DFT results

crystal; space group; method; remark; heat of formation [eV/atom]; observed
Mg2RhAl3; R-3m; r²SCAN+rVV10; doubtful: it includes the strain energy of another functional's geometry; -0.45; -
monoclinic ZnCdMgO3; P2/m; DFT-HSE06; doubtful: it includes the strain energy of another functional's geometry; -1.68; -
tetragonal magnesium silicide; P4/nmm; MACE-MPA-0 (machine-learned potential); -; -0.02; Mg2Si (cubic, Fm-3m): formation enthalpy -63.59 kJ/mol
rhombohedral ordered Cs0.25Rb0.75Au; R-3m; DFT-r2SCAN; -; -0.32; -
monoclinic AsP; C2/m; DFT-PBEsol; doubtful: it includes the strain energy of another functional's geometry; 0.10; -
MgZnS2; Cm; DFT-PBEsol; -; -1.10; -
β-Mn-type Al2Mo3C; -; r²SCAN+D3(BJ)-ATM; -; -0.22; -
cubic InCuCoNb; F-43m; DFT-HSE06; doubtful: it includes the strain energy of another functional's geometry; 0.11; -
Nb2IrCo3; P63/mmc; DFT (LDA); doubtful: it includes the strain energy of another functional's geometry; -0.33; -
vanadium dioxide(R); -; DFT-r2SCAN; -; -2.67; formation enthalpy -713 kJ/mol (tetragonal)
VRh2Ga; I4/mmm; SOGGA; doubtful: it includes the strain energy of another functional's geometry; -0.57; -
orthorhombic HfNAt; Pmmn; r²SCAN+D3(BJ); -; -1.67; -
orthorhombic Sc3LaH4I8; Imm2; DFT (LDA); doubtful: it includes the strain energy of another functional's geometry; -1.46; -
orthorhombic calcium peroxide; Pna2_1; PBEsol+D3(BJ); doubtful: it includes the strain energy of another functional's geometry; -2.27; CaO2 (I4/mmm): formation enthalpy -157.5 kcal/mol
monoclinic HfCs2Cl4Br2; C2/m; DFT-HSE06; -; -2.07; -
monoclinic Ir2CoAlY2; C2/m; DFT-PBEsol; -; -0.73; -